| Crystal | Space group | Case | Functional | Mean density of states in a window of roughly ±0.2 eV centred on E_F [states/eV per atom] | ΔE vs. the undeformed cell [meV per atom] | Average in-plane stress (tensile positive) [GPa] |
|---|---|---|---|---|---|---|
| Pt₃NiSi₄ | Pm, No. 6 | +1% biaxial strain in the (001) plane | PBE | 0.273 | 2.192 | 2.487 |